Computed values

AlIr3NiSi3 (space group P21, #4) (spin polarisation off) was studied in DFT (r2SCAN), where its theoretical density equals 11.94 g/cm3, its atomization energy per atom equals 6.13 eV/atom and its density of states at the Fermi level equals 0.03 per eV per atom.
Bi3CaO4Te2 (space group Cmcm, #63) was studied in DFT (r2SCAN), where its theoretical density equals 7.82 g/cm3, its energy above the convex hull of competing phases equals 41 meV per atom, its atomization energy per atom equals 3.84 eV/atom and its density of states at the Fermi level equals 0.24 per eV per atom.
Within DFT (r2SCAN), Bi3Lu4 (space group I-43d, #220) is found to have a theoretical density of 11.35 g/cm3, an atomization energy per atom of 4.14 eV/atom and a density of states at the Fermi level of 0.497 per eV per atom.
trilithium heptaphosphide (space group P63, #173) was studied in DFT (r2SCAN), where its theoretical density equals 1.68 g/cm3, its energy above the convex hull of competing phases equals 37 meV per atom and its atomization energy per atom equals 3.24 eV/atom.